Calculated properties

Crystal & System & Method & Remark & Result \\
\hline
reaction of H3PO4 with Zr(OH)3–OZr(OH)3 (model compound for ZrO2) that cleaves the Zr–O linkage in aqueous solution & 1 explicit waters added, 1 mol/L etchant, incoming group attaches to the metal first & r2SCAN-D4/SMD//B3LYP-D4 & this method missed its lab check; in ωB97M-V/SMD it lies below a neighboring minimum, so is no barrier from that side; includes the metal's uptake of water; the metal may hold too few waters; forms with a further bridge, which can be much lower, were left out & Gibbs energy of the first transition state relative to the separated reactants (Zr-O forms, 25 °C) -49.4 kJ/mol \\
the aqueous cleavage of the Si-O bond of Si(CH2SiH3)(OH)2-OSiH3 (a cluster model of a low-k film or a silane's monolayer) by water (helped by H3PO4) & 3 further explicit waters, etchant at 1 mol/L, associative path & r2SCAN-D4/SMD//B3LYP-D4 & this method missed its lab check; in ωB97M-V/SMD it lies below a neighboring minimum, so is no barrier from that side & Gibbs energy of the first transition state relative to the separated reactants (Si-O forms and 3 H transfers, 25 °C) 85.8 kJ/mol; Gibbs energy of the second transition state relative to the separated reactants (Si-O breaks and H transfer, 25 °C) 79.4 kJ/mol \\
Si–O bond-breaking reaction in the etching of SiO2 by aqueous HF2⁻ with NH4⁺, modeled by the Si(OSiH3)(OH)F-OSiH3 cluster & 3 additional explicit water molecules, 1 M preassociated etchant, associative pathway & LC-ωPBE-D3(BJ)/SMD//B3LYP-D4 & this method missed its lab check; in ωB97M-V/SMD it lies below a neighboring minimum, so is no barrier from that side & Gibbs energy of the first transition state relative to the separated reactants (Si-F forms, 25 °C) 31.6 kJ/mol \\
H2O2-driven aqueous oxidation of the Si-C bond of the cluster SiF3-CH2SiH3, modelling SiC or SiCO & microsolvated by 3 additional H2O, c(etchant) = 1 mol/L, oxidation in multiple steps & ωB97M-V/SMD//B3LYP-D4 & this method missed its lab check; in ωB97M-V/SMD it lies below a neighboring minimum, so is no barrier from that side & Gibbs energy of the first transition state relative to the separated reactants (Si-O forms and H transfer, 25 °C) 45.8 kJ/mol \\
the aqueous cleavage of the Ge-Si bond of GeH(SiH3)(OH)-SiH3 (a cluster model of SiGe) by NH2O⁻ & 3 further explicit waters, etchant at 1 mol/L, direct path with no adduct & r2SCAN-D4/SMD//B3LYP-D4 & this method missed its lab check; no saddle was found, so a constrained structure stands in for it & Gibbs energy of the first transition state relative to the separated reactants (Ge-O forms and Ge-Si breaks, 25 °C) 89.6 kJ/mol \\
aqueous cleavage of the B-O bond of BF2-OSi(OH)3 (a cluster model of borosilicate glass) by F⁻ with NH4⁺ & 3 additional explicit water molecules, 1 M preassociated etchant, associative pathway & ωB97M-V/SMD//B3LYP-D4 & this method missed its lab check; no saddle was found, so a constrained structure stands in for it; in ωB97M-V/SMD it lies below a neighboring minimum, so is no barrier from that side & Gibbs energy of the first transition state relative to the separated reactants (B-O forms and 2 H transfers, 25 °C) 10.6 kJ/mol \\
aqueous cleavage of the Si-O bond of SiH2(SiH3)-OH (a cluster model of silicon) by acid hydrolysis with H3O⁺ & 3 extra explicit H2O, [etchant] = 1 M, associative pathway & DLPNO-CCSD(T)/CBS//B3LYP-D4 plus ωB97M-V/SMD solvation & this method missed its lab check; in ωB97M-V/SMD it lies below a neighboring minimum, so is no barrier from that side; probably too high, as the hydronium must stay beside the bond & Gibbs energy of the first transition state relative to the separated reactants (Si-O forms and H transfer, 25 °C) 44.9 kJ/mol; Gibbs energy of the second transition state relative to the separated reactants (Si-O breaks and H transfer, 25 °C) 51.9 kJ/mol \\
Si-C bond scission of SiF3-CH2Cl by water in aqueous solution (cluster model of an as-made or plasma-exposed low-k film) & associative mechanism, in pure water, 3 extra water molecules treated explicitly & LC-ωPBE-D3(BJ)/SMD//B3LYP-D4 & this method missed its lab check; no saddle was found, so a constrained structure stands in for it & Gibbs energy of the first transition state relative to the separated reactants (Si-O forms, 25 °C) 23.0 kJ/mol \\
the aqueous cleavage of the In-P bond of InCl2(H2O)-PH2 (a cluster model of InP) by HF & 3 further explicit waters, etchant at 1 mol/L, a path on which the metal first binds the new group & PBE0-D3(BJ)/SMD//B3LYP-D4 & this method missed its lab check; includes the metal's uptake of water; the metal may hold too few waters & Gibbs energy of the first transition state relative to the separated reactants (H transfer, 25 °C) 62.8 kJ/mol; Gibbs energy of the first intermediate relative to the separated reactants (with the bond whole and no new group other than water on the metal, 25 °C) 18.8 kJ/mol \\
HCl etching of the Sn-O bond of the Sn(OH)3-OGa(OH)2(H2O) cluster (model of an In, Ga, Zn or Sn oxide, e.g. IGZO or ITO) in water & 3 more waters included explicitly, 1 mol dm⁻³ etchant with its components already associated, metal first takes up the new ligand & r2SCAN-D4/SMD//B3LYP-D4 & this method missed its lab check; includes the metal's uptake of water; the metal may hold too few waters; forms with a further bridge, which can be much lower, were left out & Gibbs energy of the first transition state relative to the separated reactants (Sn-Cl forms, 25 °C) -57.5 kJ/mol; Gibbs energy of the intermediate relative to the separated reactants (with the bond whole and a new group other than water on the metal, 25 °C) -120.6 kJ/mol; Gibbs energy of the second transition state relative to the separated reactants (Sn-O breaks, 25 °C) -69.6 kJ/mol; Gibbs energy of the product complex relative to the separated reactants (25 °C) -101.6 kJ/mol \\
Si–N bond scission by NH4⁺/HF2⁻ in water for the Si(NH2)2F-NHSiH3 cluster model of silicon nitride & 3 additional explicit water molecules, 1 M preassociated etchant, associative pathway & PBE0-D3(BJ)/SMD//B3LYP-D4 & this method missed its lab check; in ωB97M-V/SMD it lies below a neighboring minimum, so is no barrier from that side & Gibbs energy of the first transition state relative to the separated reactants (Si-F forms, 25 °C) 25.7 kJ/mol \\
the aqueous cleavage of the Ge-Ge bond of GeH(GeH3)(OH)-GeH3 (a cluster model of germanium) by water (helped by NH3) & 3 further explicit waters, etchant at 1 mol/L, associative path & ωB97M-V/SMD//B3LYP-D4 & this method missed its lab check; in ωB97M-V/SMD it lies below a neighboring minimum, so is no barrier from that side & Gibbs energy of the first transition state relative to the separated reactants (Ge-O forms and H transfer, 25 °C) 53.6 kJ/mol \\
aqueous cleavage of the Si-As bond of SiF3-AsH2 (a cluster model of arsenic-doped silicon) by HF & 3 extra explicit H2O, [etchant] = 1 M, associative pathway & LC-ωPBE-D3(BJ)/SMD//B3LYP-D4 & this method missed its lab check; in ωB97M-V/SMD it lies below a neighboring minimum, so is no barrier from that side & Gibbs energy of the first transition state relative to the separated reactants (Si-F forms and H transfer, 25 °C) 34.5 kJ/mol \\
aqueous Ti-O scission with F⁻ as the etching species (Ti(OH)3-OTi(OH)3 cluster for TiO2) & with 3 extra explicit water molecules and 1 M etchant, route where the new group first attaches to the metal & ωB97M-V/C-PCM//B3LYP-D4 & this method missed its lab check; includes the metal's uptake of water; the metal may hold too few waters; forms with a further bridge, which can be much lower, were left out & Gibbs energy of the first transition state relative to the separated reactants (Ti-F forms, 25 °C) -3.2 kJ/mol; Gibbs energy of the second transition state relative to the separated reactants (Ti-O breaks, 25 °C) 20.8 kJ/mol; Gibbs energy of the product complex relative to the separated reactants (25 °C) -7.5 kJ/mol \\
OH⁻ + N(CH3)4⁺ cleavage of SiF3-H at its Si-H bond in water & 3 additional explicit water molecules, 1 M preassociated etchant, associative pathway & r2SCAN-D4/SMD//B3LYP-D4 & this method missed its lab check; no saddle was found, so a constrained structure stands in for it & Gibbs energy of the first transition state relative to the separated reactants (Si-O forms, 25 °C) 23.5 kJ/mol \\
silicon–carbon bond scission by the NH2O⁻ ion in water for SiC or SiCO modeled as the cluster SiF3-CH2SiH3 & 3 extra explicit H2O, [etchant] = 1 M, associative pathway & ωB97M-V/C-PCM//B3LYP-D4 & this method missed its lab check; no saddle was found, so a constrained structure stands in for it & Gibbs energy of the first transition state relative to the separated reactants (Si-O forms and 2 H transfers, 25 °C) 40.7 kJ/mol \\
aqueous cleavage of the Ge-O bond of Ge(GeH3)3-OH (a cluster model of germanium) by water & associative mechanism, in pure water, 3 extra water molecules treated explicitly & ωB97M-V/C-PCM//B3LYP-D4 & this method missed its lab check; in ωB97M-V/SMD it lies below a neighboring minimum, so is no barrier from that side & Gibbs energy of the first transition state relative to the separated reactants (Ge-O forms and 2 H transfers, 25 °C) 109.6 kJ/mol; Gibbs energy of the second transition state relative to the separated reactants (Ge-O breaks and 2 H transfers, 25 °C) 108.9 kJ/mol \\
cleavage of the Sn–O bond by H2O2 (O–O bond retained) in water for the Sn(OH)3-OSn(OH)3 cluster model of SnO2 & with 3 extra explicit water molecules and 1 M etchant, route where the new group first attaches to the metal & PBE0-D3(BJ)/SMD//B3LYP-D4 & this method missed its lab check; no saddle was found, so a constrained structure stands in for it; includes the metal's uptake of water; the metal may hold too few waters; forms with a further bridge, which can be much lower, were left out & Gibbs energy of the first transition state relative to the separated reactants (Sn-O forms, 25 °C) -43.0 kJ/mol \\
aqueous Si-Ge scission with F⁻ as the etching species (SiF3-Ge(SiH3)3 cluster for SiGe) & 3 extra explicit H2O, [etchant] = 1 M, associative pathway & ωB97M-V/SMD//B3LYP-D4 & this method missed its lab check; no saddle was found, so a constrained structure stands in for it & Gibbs energy of the first transition state relative to the separated reactants (Si-F forms, 25 °C) 26.3 kJ/mol \\
the aqueous oxidation of the In-P bond of In(OH)2(H2O)-PH2 (a cluster model of InP) by Cl2 & 3 further explicit waters, etchant at 1 mol/L, multistep oxidation & LC-ωPBE-D3(BJ)/SMD//B3LYP-D4 & this method missed its lab check; no saddle was found, so a constrained structure stands in for it; includes the metal's uptake of water; the metal may hold too few waters & Gibbs energy of the first transition state relative to the separated reactants (P-Cl forms and Cl-Cl breaks, 25 °C) -8.0 kJ/mol \\
aqueous Ge-O scission with HF2⁻ as the etching species (GeH(SiH3)2-OH cluster for SiGe) & 3 extra explicit H2O, [etchant] = 1 M, associative pathway & r2SCAN-D4/SMD//B3LYP-D4 & this method missed its lab check; no saddle was found, so a constrained structure stands in for it & Gibbs energy of the first transition state relative to the separated reactants (Ge-F forms, 25 °C) 46.4 kJ/mol; Gibbs energy of the third transition state relative to the separated reactants (Ge-O breaks, 25 °C) 26.6 kJ/mol \\
aqueous oxidation of a corner SiF-Si linkage in an H-terminated 10-atom Si cluster that represents the (111) surface, by the ClO⁻ ion & microsolvated by 3 additional H2O, c(etchant) = 1 mol/L, oxidation in multiple steps & ωB97M-V/SMD//B3LYP-D4 & this method missed its lab check; the vibrations don't confirm a saddle & Gibbs energy of the first transition state relative to the separated reactants (Si-O forms, 25 °C) 40.9 kJ/mol \\
aqueous Si-O scission with HF2⁻ as the etching species (SiF3-OSi(OH)3 cluster for SiO2) & 2 extra explicit H2O, [etchant] = 1 M, associative pathway & LC-ωPBE-D3(BJ)/SMD//B3LYP-D4 & this method missed its lab check; the vibrations don't confirm a saddle & Gibbs energy of the first transition state relative to the separated reactants (Si-F forms, 25 °C) 14.4 kJ/mol \\
Si–H bond breaking in the silicon cluster model Si(SiH3)(OH)2–H by the OH⁻ anion and N(CH3)4⁺ cation in aqueous solution & 3 additional explicit water molecules, 1 M preassociated etchant, associative pathway & PBE0-D3(BJ)/SMD//B3LYP-D4 & this method missed its lab check; no saddle was found, so a constrained structure stands in for it & Gibbs energy of the first transition state relative to the separated reactants (Si-O forms, 25 °C) 25.7 kJ/mol \\